DFT results

* orthorhombic Sc5As4Se (Immm), (010) surface, 8.1 Å thick layer: HSE06 computed band gap 0.00 eV
* tetragonal Ga2CuPSe2 (I-4m2): LDA (remark: doubtful: the result may owe much to the strain of another method's geometry) computed band gap 0.00 eV
* monoclinic ordered InCl0.6I0.4 (C2/m), (010) surface, 7.2 Å thick layer: r2SCAN (remark: doubtful: the cell's symmetry or starting geometry may have kept it from a lower structure) computed band gap 1.46 eV
* ZrSn2S6 (P-31m), sheet, 2 layers: HISS+SOC computed band gap 2.20 eV
* SrPdCuGe2 (I-4m2), (100) surface, 8.6 Å film: PBEsol computed band gap 0.00 eV
* Zr2Ge, thin film exposing the (101) face, ~10 Å thick, outermost Ge replaced by Si: HSE06 computed band gap 0.00 eV
* rhombohedral AuCa2O2Br (R-3m), (11-20) surface, 9.4 Å thick layer: HISS+SOC computed band gap 3.66 eV
* orthorhombic NiSrF4 (Cmc21), (010) surface, 14.3 Å thick layer: HISS (remark: not the ground state) computed band gap 6.99 eV
* RuBiAs (P21/c): rev-vdW-DF2 computed band gap 0.00 eV
* Hf2ZrC2N (Cm): MS-B86bl computed band gap 0.00 eV
* Ca2Pd2Ga (C2/c): rev-vdW-DF2 computed band gap 0.00 eV
* NiAs-type niobium monosulfide, (11-20) surface, 6.5 Å thick layer: SG4 computed band gap 0.00 eV
* cubic GaMgSc2 (Fm-3m): r2SCAN computed band gap 0.00 eV
* monoclinic InHBr (C2/m): MVS computed band gap 2.19 eV
* In3GaAl2N4P2 (C2): HSE06 computed band gap 0.00 eV
* monoclinic Zn2CaRb2Se4 (C2/m), (010) surface, 6.2 Å thick layer: BEEF-vdW computed band gap 0.37 eV
* SnZrBr6 (C2/m): HISS+SOC computed band gap 2.93 eV
* hexagonal AlPtZr (P-62m): HSE06 computed band gap 0.00 eV
* orthorhombic ScGa2In3N6 (Pmm2): vdW-DF3-opt2 computed band gap 0.73 eV
* monoclinic Pd3PtSe8 (C2/m): OFR2 computed band gap 0.00 eV
* BaRhPdSb2, (100) film, about 9 Å thick (on the ordered crystal's own axes), with Ir for the outermost Rh: HSE06 computed band gap 0.00 eV
* ScAs (scandium arsenide), thin film exposing the (001) face, ~14 Å thick, outermost Sc replaced by Ti: N12-SX computed band gap 0.00 eV
* tetragonal Zr2N2O (I4/mmm), (101) surface, 11.3 Å thick layer: r2SCAN+D3(BJ)-ATM+SOC computed band gap 2.42 eV
* triclinic Ni5Rh4Co2 (P-1): HSE06 computed band gap 0.00 eV